Computed values

According to r2SCAN on r2SCAN+rVV10 geometries, the clean (110) surface of RuAl has a work function of 4.8 eV.

According to LAK on r2SCAN geometries, a Zn atom (bonded to 5 O; 2.34 Å from the defect) at interstitial H (charge +1; as a hydroxyl; nearest metals Zn at 2.3 Å, Ga at 2.4 Å, Zn at 2.8 Å, In at 3.0 Å and Ga at 3.1 Å) in non-crystalline InGaZnO₄ (remark: such values missed their lab check; a learned potential made the glass; the structure isn't a minimum in HSE06; includes a lasting rearrangement of the glass) has a ⁶⁷Zn C_Q of -12.3 MHz.

At the ωB97X-D3(BJ) level, gaseous SiCl3(NH2) (name: aminotrichlorosilane) shows a Si Hirshfeld charge of 0.38 e, a least positive chlorine partial atomic charge (Hirshfeld) of -0.12 e, a most positive Cl net atomic charge by Hirshfeld partitioning of -0.10 e and a q_Hirshfeld(NH2 ligand) of -0.05 e.

At the LAK ΔSCF on r2SCAN geometries level, an added O atom (bonded to 2 Hf at 2.03 to 2.17 Å and 2 Ti at 2.07 to 2.51 Å; 2.0 Å into the monoclinic HfO2(010) from the electrode's outer plane) at interstitial O (2.0 Å into the monoclinic HfO2(010) from the electrode's outer plane) in a stack of TiN(001)/m-HfO₂(010)/TiN(001) stack with 3.7 extra O atoms per nm² (remark: atoms' shifts narrowly missed their lab check; one small model of the interface; includes a wider rearrangement of the stack; the shift's zero is unsure by a few tenths of an eV) shows a ΔBE(O 1s) vs. the defect-free m-HfO₂(010) mean at 3–5.5 Å from the metal of -0.74 eV.

According to RPBE on rescaled rev-vdW-DF2 geometries, Cu in place of one Mo atom 1.7 Å below the Si-terminated hexagonal MoSi2(10-11) surface (remark: the same calculation in rev-vdW-DF2 missed its lab check on pure metals) has a Cu_Mo defect formation energy with chemical potentials from solid Cu and solid Mo of 1.94 eV and a seg. energy (ref. like site at depth 4.6 Å, negative favors this site) of -0.77 eV.

At the collision-limit rate theory on CCSD(T)//ωB97X-D3(BJ) level, the gas-phase ligand-exchange reaction Ta(CH₃)₃Cl₂ + AlH₃ → TaH(CH₃)₃Cl + AlH₂Cl (remark: not checked against measurements; no saddle was found, and the real rate may be far lower) shows a log10 of an upper bound on the high-pressure-limit rate coefficient in cm³ molecule⁻¹ s⁻¹ at 100 °C of -11.1, a log10 of an upper bound on the high-pressure-limit rate coefficient in cm³ molecule⁻¹ s⁻¹ at 200 °C of -10.4, a log10 of an upper bound on the high-pressure-limit rate coefficient in cm³ molecule⁻¹ s⁻¹ at 300 °C of -9.9 and a log10 of an upper bound on the high-pressure-limit rate coefficient in cm³ molecule⁻¹ s⁻¹ at 400 °C of -9.7.

According to ωB97M-V//ωB97X-D3(BJ), PtOBr₂ → PtBr₂ + O (gas phase) (remark: not checked against measurements; a ground state's spin is unsure) has a bond cleavage energy at 0 K of 2.39 eV.

According to TASK on r2SCAN geometries, heavily hafnium-doped In₂O₃ (Ia-3) with 6.25% indium-site substitution (1.9×10²¹ cm⁻³) (periodic array of neutral dopants, site beside 6 O, at the undoped r2SCAN lattice, site symmetry 2, no spin-orbit coupling) (remark: the same calculation in HSE06 missed its lab check; another form is close in energy, and other methods may prefer it) has a height of the Fermi level above the valence band top of 4.297 eV, an optical band gap widening of 1.662 eV, an electron effective mass from the plasma frequency of 0.479 m_e and an ωp (unscreened) of 2.34 eV.

At the LAK on r2SCAN geometries level, an O atom (bonded to 3 In and 1 Zn; 2.99 Å from the defect) at an O vacancy (charge 0; the missing O was bonded to 2 In and 1 Ga; nearest metals In at 1.7 Å, In at 1.8 Å, Ga at 2.4 Å, In at 3.0 Å and Ga at 3.4 Å) in amorphous In-Ga-Zn-O (In:Ga:Zn = 3:2:1) (remark: such values missed their lab check; a learned potential made the glass) shows a ¹⁷O NMR quadrupolar coupling parameter C_Q of 2.27 MHz.

At the LAK on r2SCAN geometries level, an O atom (bonded to 1 In and 2 Ga; to 2 In and 2 Ga without the defect; 3.89 Å from the defect) at an O vacancy (charge +2; the missing O was bonded to 1 In and 3 Ga; nearest metals In at 2.0 Å, Ga at 2.2 Å, Ga at 2.4 Å, Ga at 2.8 Å and Ga at 3.3 Å) in amorphous In-Ga oxide (In:Ga = 1:5) (remark: such values missed their lab check; a learned potential made the glass; includes a lasting rearrangement of the glass) shows a ¹⁷O NMR quadrupolar coupling parameter C_Q of 4.39 MHz.

According to binary-encounter-Bethe (BEB) theory on Hartree-Fock orbitals with an ωB97M-V threshold, gaseous YH(OMe)2 (name: hydridodimethoxoyttrium) (remark: not checked against measurements; Hartree-Fock's electronic state may differ from DFT's) has a total electron-impact ionization cross section at 10 eV of 0.241 Å², a total electron-impact ionization cross section at 12 eV of 0.859 Å², a total electron-impact ionization cross section at 15 eV of 2.34 Å², a total electron-impact ionization cross section at 20 eV of 5.07 Å², a total electron-impact ionization cross section at 30 eV of 9.03 Å² and a total electron-impact ionization cross section at 50 eV of 12.4 Å².

At the r2SCAN ΔSCF on r2SCAN+rVV10 geometries level, an F atom (bonded to Si of the surface) of reacted SiMe3F (split into C3H9Si (on Si) and F (on Si)) on bare NiSi(010), in the setting Pnma, whose b is the shortest axis (coverage 0.89 per nm²) (remark: not checked against measurements; the thin slab distorts; the surface is metastable, as it has a lower form; other products may be lower) shows a core-level F 1s binding-energy shift (relative to F bonded to Si in gaseous SiMe3F, after adding the adsorbate-free surface's work function) of -1.99 eV, an initial-state part of the F 1s shift (relative to F bonded to Si in gaseous SiMe3F, after adding the adsorbate-free surface's work function) of 0.96 eV and a final-state (screening) part of the F 1s shift (relative to F bonded to Si in gaseous SiMe3F, after adding the adsorbate-free surface's work function) of -2.95 eV.